{"compound": "Sn4FeNb", "space_group": "P4/nbm", "method": "DFT-r2SCAN", "heat of formation [eV per atom]": 0.09}
{"compound": "Fe2As(131) surface", "space_group": "Amm2", "method": "DFT-r2SCAN", "surface formation energy [J/m^2]": 0.75}